{"formula": "Ca4NF5", "sg": "Immm", "xc": "r2SCAN+rVV10", "net magnetization [μB/atom]": 0.0}
{"formula": "orthorhombic HfSr2S4", "sg": "#61", "xc": "DFT-r2SCAN", "calculated lowest direct bandgap [eV]": 1.89}